Computed values

Calculations on a surface Hf atom (bonded to 4 O and 2 F, and to S of the adsorbate; 1.0 Å below the adsorbate-free surface's top heavy atom) beside intact adsorbed EtSH on HfO<sub>2</sub>(001) (monoclinic, fluorinated, bridging F: 7.6 nm⁻²) (0.95 nm⁻² coverage) with PBEsol ΔSCF on r²SCAN+rVV10 geometries (remark: its lab check passed, but had no case like this; one of several forms of this termination; the surface is metastable, as it has a lower form; less sure for a transition metal in a compound) yield a core-level Hf 4f7/2 binding-energy shift (relative to the substrate's own line) of -0.02 eV.